hydroxylated monoclinic HfO2(-111), with 2.3 terminal OH and 2.3 bridging OH per nm², C atom (bonded to 3 H and B; one of 2 alike) of intact adsorbed BMe3, coverage 0.76 per nm² | PBEsol ΔSCF on r2SCAN+rVV10 geometries (remark: its lab check passed, but had no case like this) | E_B(C 1s) (adsorbate-free surface E_vac = 0, calibrated to one experimental line) 287.97 eV
bare a-Al₂O₃, C atom (bonded to H and 2 C; C-C 1.39 Å) of intact adsorbed pyridine, coverage 0.90 per nm² | r2SCAN ΔSCF on r2SCAN+rVV10 geometries (remark: one small patch, and a learned potential made the glass; a bond of the surface opens; less sure, as electrons probably drifted into a level that the hole pulls down) | E_B(C 1s) (adsorbate-free surface E_vac = 0, calibrated to one experimental line) 292.41 eV